According to DFT (r2SCAN), ZrAu [P4/nmm, no. 129] (spin polarisation off) has a volume of 19.9 Å³ per atom.

At the DFT (r2SCAN) level, Hf₂Co₃Al [P6₃/mmc, no. 194] shows a shear modulus of 72 GPa and a Young's modulus of 188 GPa.

According to a fit to the RPA's screening (on r2SCAN's bands), KSbS₂ [C2/c, no. 15] has an inverse range of the screening of 1.17 Å⁻¹.

At the DFT (r2SCAN) level, Ca₃YFe₄Sn₁₂ [Pm-3n, no. 223] shows a formation energy of -0.17 eV per atom.

At the DFT (r2SCAN) level, RbAgSnBi₂ [I-4m2, no. 119] shows a magnetic moment of 0.00 μB per atom.

At the DFT (r2SCAN) level, Sr₂IrSiSe₆ [P2₁, no. 4] shows a formation energy of -1.19 eV per atom.

At the r2SCAN+DMFT at 600 K with a fixed double counting, paramagnetic level, TiCo3 [I4/mmm] (double counting: fixed, bands: r2scan, kelvin: 600) shows a paramagnet's gap by DMFT of 0.0 eV and a paramagnet's largest lasting local moment along one axis by DMFT of 0.40 μB.

At the r2SCAN+rVV10 level, Bi2CuInO6 [C2/m] shows a formation energy of -1.18 eV per atom.

According to DFT (r2SCAN), BaCa₂O₃ [P-3m1, no. 164] has a magnetic moment of 0.00 μB per atom.

According to DFT (r2SCAN), ScCuZnP₂ [P3m1, no. 156] has a density of 4.82 g/cm³, an energy above competing phases of -23 meV/atom and a cohesive energy of 4.06 eV/atom.

At the DFT (r2SCAN) level, CuZr₂O₅ [P2₁2₁2₁, no. 19] shows a formation energy of -2.88 eV per atom.

According to hybrid DFT (HSE06), MgAl₂ZrN₄ [R-3m, no. 166] has a computed band gap of 2.73 eV.

According to DFT (r2SCAN), Mg₃WO₆ [R-3, no. 148] (spin polarisation off) has a formation energy of -2.77 eV per atom.

According to DFT (r2SCAN), MgNiH₃ [Pm-3m, no. 221] has a mean energy to give off all its H2 of 0.54 eV per molecule and a mass that it can give off as H2 of 3.52 %.

According to DFT (r2SCAN), BaSiBi₂ [P-1, no. 2] has a volume of 35.4 Å³ per atom.

At the DFT (r2SCAN) level, CoNi₄Rh₆Be₄Al [P4/mmm, no. 123] shows a shear modulus of 100 GPa and a Young's modulus of 259 GPa.